We ran DFT-HSE06 on the C–H complex (C(i)–H(i)) in cubic C (carbon) (Fd-3m) (N↑ − N↓ equivalent to 1 μB at q = 0 and 0 μB at q = -1) and found that its acceptor ionization energy (0/−) is 4.24 eV and its (0/−) level's depth below the conduction band minimum is 1.05 eV.
We ran DFT-r2SCAN on the B–O complex (BSi–ON) in beta-trisilicon tetranitride (N site type: 3 × Si at mean 1.74 Å, spin polarization 1 μB at q = -1 and 0 μB at q = -2, metastable minimum used for q = -1) (remark: one charge is never the lowest (negative U); the pair isn't bound at some charges; this method missed its lab check) and found that its (−/2−) level relative to the valence band maximum is 3.55 eV and its (−/2−) level's depth below the conduction band minimum is 1.44 eV.
When Cl adatom, S side, on free-standing monolayer Janus 2H-WSSe is calculated with rev-vdW-DF2 (remark: such values missed their lab check), the (+/0) level relative to the valence band maximum is 0.09 eV, the donor ionization energy (+/0) is 1.65 eV, the position of the +1/0 defect transition level relative to E_vac is -5.55 eV, the acceptor ionization energy (0/−) is 1.01 eV, the (0/−) level's depth below the conduction band minimum is 0.74 eV and the position of the 0/-1 defect transition level relative to E_vac is -4.63 eV.
When Na on the Si site (NaSi) in orthorhombic Si2CN4 (silicon carbodiimide nitride) (Aea2) is calculated with G0W0 from r²SCAN + r²SCAN relaxation energies (remark: the host's gap may be too narrow; not converged with the cell's size; not checked against measurements), the acceptor ionization energy (0/−) is 2.17 eV and the (−/2−) level relative to the valence band maximum is 3.58 eV.
When Ni on In's site in InAl3P4 (P-43m) (an ordered alloy) is calculated with DFT-HSE06 (remark: less sure for a partly filled d or f shell; the host's gap may be too narrow; this method missed its lab check), the acceptor ionization energy (0/−) is 0.59 eV and the (0/−) level's depth below the conduction band minimum is 1.81 eV.
When Ta on the Sn site (TaSn) in alpha-tin(II) oxide (P4/nmm) is calculated with DD-RSH-CAM + a hydrogenic model with r²SCAN's band mass (remark: an unsure finite-size correction; spin-orbit coupling matters here, and is left out; less sure for a partly filled d or f shell; the host's gap may be too wide; this method missed its lab check), the (+/0) level relative to the valence band maximum is 0.55 eV.
We ran DD-r²SCAN on Cu on the Y site (CuY) in cubic yttrium sesquioxide (Y site type: 6 × O at mean 2.28 Å, spin polarization 1 μB at q = +1 and 2 μB at q = 0, metastable minimum used for q = 0) and found that its (+/0) level relative to the valence band maximum is 1.43 eV and its donor ionization energy (+/0) is 5.39 eV.
When Ta on the Ti site (TaTi) in rutile titanium(IV) oxide (P42/mnm) (N↑ − N↓ equivalent to 0 μB at q = +1 and 1 μB at q = 0) is calculated with DFT-HSE06 (remark: depends on the cell's size), the (+/0) level relative to the valence band maximum is 3.13 eV and the donor ionization energy (+/0) is 0.29 eV.